Computed values

| Formula | Symmetry | Method | Average K-site bond length (3 nearest neighbors) [Å] |
|---|---|---|---|
| ordered K2S0.5Se0.5 | #12 | rVV10 | 3.193 |